First-principles data

Ti2TaW2N5 (titanium tantalum tungsten nitride) (space group #156), neutral W vacancy (site 2 of 2), 40-atom supercell
functional: r2SCAN+SOC
DOS within ~0.4 eV of E_F: 0.417 states/eV per atom

Pt-Ag compound Pt7Ag6 (space group #166), neutral Ag on the Pt site (6-fold site), 52-atom supercell
functional: v2-sregTM
DOS within ~0.4 eV of E_F: 0.517 states/eV per atom

Ti-Mn-Ga compound TiMnGa4 (space group #123)
functional: HISS
DOS within ~0.4 eV of E_F: 0.202 states/eV per atom

Ta-Zn compound Ta6Zn7 (space group #166), Al substituting for Zn (6-fold site), 14.3% Al-doped
functional: r2SCAN+D3(BJ)+SOC
DOS within ~0.4 eV of E_F: 0.429 states/eV per atom

NiV2Se6 (nickel vanadium selenide) (space group #12), Sn substituting for vanadium, site fraction 1/6
functional: rVV10
DOS within ~0.4 eV of E_F: 0.503 states/eV per atom

Ta2TiC3 (space group Pmmm)
functional: DFT (r2SCAN)
DOS within ~0.4 eV of E_F: 0.301 states/eV per atom

HfTiTa2Ge2 (hafnium titanium tantalum germanide) (space group #107), Pb substituting for Ta, site fraction 1/10
functional: SOGGA
DOS within ~0.4 eV of E_F: 0.526 states/eV per atom

Co-Ni-Ga compound CoNi2Ga3 (space group #123), Pt substituting for Co, site fraction 1/4
functional: DFT (PBEsol)
DOS within ~0.4 eV of E_F: 0.515 states/eV per atom
spin polarisation near the Fermi level: 1.48 %
net μ_spin per cell: 1.285 μB
highest spin magnetic moment among all atomic sites: 0.492 μB

CrNiGe (chromium nickel germanide) (space group #63), neutral Ni on the Cr site, 24-atom supercell
functional: DFT (PBEsol)
DOS within ~0.4 eV of E_F: 0.615 states/eV per atom
spin polarisation near the Fermi level: -5.10 %
net μ_spin per cell: 4.097 μB
highest spin magnetic moment among all atomic sites: 2.492 μB

CsF2 (space group I4/mmm), K substituting for Cs, 12.5% K
functional: r2SCAN+D3(BJ)
DOS within ~0.4 eV of E_F: 0.531 states/eV per atom

Fe-Pt-Pd compound Fe4PtPd3 (space group #51), neutral Fe vacancy (site 2 of 2), 32-atom supercell
functional: DFT (PBEsol)
DOS within ~0.4 eV of E_F: 0.829 states/eV per atom
spin polarisation near the Fermi level: -54.92 %
net μ_spin per cell: 49.22 μB
highest spin magnetic moment among all atomic sites: 3.079 μB

copper germanium sulfide (Cu2GeS3) (space group #44), Na substituting for Ge, site fraction 1/5
functional: r2SCAN+D3(BJ)
DOS within ~0.4 eV of E_F: 0.388 states/eV per atom

Ba-Au-Zn-Ga compound BaAuZn2Ga (space group #107), neutral Au vacancy, 25-atom supercell
functional: DFT (r2SCAN)
DOS within ~0.4 eV of E_F: 0.452 states/eV per atom

AgPd3Zn2Si4 (silver palladium zinc silicide) (space group #5)
functional: DFT (r2SCAN)
DOS within ~0.4 eV of E_F: 0.270 states/eV per atom
Hill shear modulus: 42.39 GPa
E_Hill: 113.6 GPa
ΔH_mix relative to Pd2ZnSi2 (C2/m) and Ag2ZnSi2 (C2/m): -5.558 meV atom⁻¹
Poisson's ratio (Voigt–Reuss–Hill average): 0.340
v_L (polycrystal): 5.077 km/s

Ca2Ni3CuGa4 (space group P-4m2), neutral Cu-on-Ni antisite (5-fold site), 30-atom cell
functional: HISS
DOS within ~0.4 eV of E_F: 0.382 states/eV per atom

Ca-Zn-Bi compound Ca2Zn2Bi3 (space group #2)
functional: DFT (PBEsol)
DOS within ~0.4 eV of E_F: 0.185 states/eV per atom

SrPdSb (space group P63/mmc)
functional: DFT (r2SCAN)
DOS within ~0.4 eV of E_F: 0.568 states/eV per atom

Ca2LaCu4Si4 (calcium lanthanum copper silicide) (space group #12), Mn substituting for Cu (3-fold site), site fraction 1/12
functional: DFT (r2SCAN)
DOS within ~0.4 eV of E_F: 0.431 states/eV per atom
spin polarisation near the Fermi level: -2.80 %
net μ_spin per cell: 3.893 μB
highest spin magnetic moment among all atomic sites: 3.765 μB

V3Cr4 (space group R3m), Mn substituting for V (site 1 of 3), 1 in 12
functional: r2SCAN+rVV10
DOS within ~0.4 eV of E_F: 0.705 states/eV per atom

paramontroseite vanadium dioxide, Mg substituting for vanadium, site fraction 1/8
functional: DFT (PBEsol)
DOS within ~0.4 eV of E_F: 0.462 states/eV per atom
spin polarisation near the Fermi level: 67.03 %
net μ_spin per cell: 5 μB
highest spin magnetic moment among all atomic sites: 0.846 μB

LaCuAuGe2 (space group I-4m2), neutral Cu vacancy, 25-atom cell
functional: vdW-DF-cx
DOS within ~0.4 eV of E_F: 0.320 states/eV per atom

gallium selenide (GaSe) (space group #225)
functional: DFT (r2SCAN)
remark: doubtful
DOS within ~0.4 eV of E_F: 0.346 states/eV per atom

BaPtBiO6 (barium platinum bismuth oxide) (space group #149), neutral interstitial Bi, 27-atom supercell
functional: WC
DOS within ~0.4 eV of E_F: 0.014 states/eV per atom

Mn-Fe-Co-Ni compound MnFe2Co8Ni (space group #35), neutral Co vacancy (next to 11 Co and 1 Ni), 36-atom supercell
functional: DFT (PBEsol)
remark: doubtful
DOS within ~0.4 eV of E_F: 1.319 states/eV per atom
spin polarisation near the Fermi level: -25.63 %
net μ_spin per cell: 51.42 μB
highest spin magnetic moment among all atomic sites: 2.544 μB